Calculated properties

Compound	Space group	Functional	V/N [Å³/atom]
ordered In0.5Al0.5N	R3m, No. 160	PBEsol	12.9
BaMgCu2	R-3m	PBEsol	23.8